Computed values

We ran r²SCAN on CeLi4S8Y3 (R-3m) and found that its valence-band separation E_v1 − E_v2 within the VBM spin channel is 1.93 eV and its depth of the opposite-spin valence-band top below the VBM is 1.92 eV. When Br8CsGa2K (R-3) is calculated with r2SCAN+rVV10 shifted to the HSE06 gap, the direct absorption onset at α = 1 μm⁻¹ is 4.97 eV, the calculated onset energy in excess of the band gap E_g is 0.03 eV, the direct absorption onset at α = 10 μm⁻¹ is 5.38 eV, the α at 589 nm (direct transitions only) is 0.00 per μm and the ideal PCE at 0.5 μm absorber thickness (direct transitions only) is 0.0 %. We ran r²SCAN on MgTa2O6 (magnesium tantalate) (Pmn2_1) and found that its electron effective mass m_n* (density of states) is 0.98 m0, its effective density of states for electrons at T = 300 K is 2.4e+19 cm⁻³, its CB1–CB2 separation is 0.22 eV, its valence-band hole effective mass is 4.1 m0, its DOS effective mass m*_DOS (holes) is 5.4 m0 and its valence-band effective DOS at 300 K is 3.1e+20 cm⁻³. When YMgAu4 (C2/m) is calculated with r²SCAN, the V/N is 19.4 Å³ per atom. When Mo3TaTi2 (Cmmm) is calculated with r²SCAN, the plasma frequency ω_p is 6.93 eV, the root-mean-square Fermi velocity is 4.42 ×10⁵ m/s, the ρλ is 5.11 ×10⁻¹⁶ Ω m², the smallest principal plasma frequency is 6.41 eV, the highest plasma frequency ω_p in any direction is 7.75 eV and the product of resistivity and electron mean free path along the most favourable axis is 4.11 ×10⁻¹⁶ Ω m². We ran r²SCAN on Al3CaSi (I4mm) and found that its V/N is 20.0 Å³ per atom. We ran r²SCAN on La3Ir8In (R3m) and found that its La 5d partial density of states at the Fermi level per eV per La atom is 0.46, its La 4f partial density of states at the Fermi level per eV per La atom is 0.083, its Ir 5d partial density of states at the Fermi level per eV per Ir atom is 1.39, its In 5s partial density of states at the Fermi level per eV per In atom is 0.44 and its In 5p partial density of states at the Fermi level per eV per In atom is 0.17. We ran r²SCAN on Ca2N3W (P-1) and found that its m_e* is 0.88 m0.